DFT results

Calculations on PtPd$_2$Ni [Pmm2, #25] with PET-OMat-S (machine-learned potential) yield a formation energy from the elements of -0.02 eV/atom.
With PET-MAD-S 1.6 (machine-learned potential), we obtain for Na$_5$AgF$_6$ [P2/m, #10] a formation energy from the elements of -2.66 eV/atom.
Calculations on Al₈Cu₂PtRu [C222] with TPSS (remark: doubtful: it includes the strain energy of another functional's geometry) yield a formation energy from the elements of -0.35 eV/atom.
With LDA, we obtain for SrPbZr$_2$O$_6$ [Pmm2, #25] (remark: doubtful: it includes the strain energy of another functional's geometry) a formation energy from the elements of -3.30 eV/atom.
Calculations on Ir$_3$NiSi$_8$ [Pmmm, #47] with PBE yield a formation energy from the elements of -0.47 eV/atom.
With PBE, we obtain for honeycomb Li$_3$Co$_2$SbO$_6$ a formation energy from the elements of -1.42 eV/atom.
Calculations on rock-salt zirconium monocarbide [Fm-3m, #225] with PBEsol yield a formation energy from the elements of -0.94 eV/atom. Experimentally, it has a formation enthalpy of -184.6 kJ/mol (cubic, NaCl-type).
With SCAN, we obtain for Re$_2$Si [I4/mmm, #139] (remark: doubtful: it includes the strain energy of another functional's geometry) a formation energy from the elements of -0.23 eV/atom.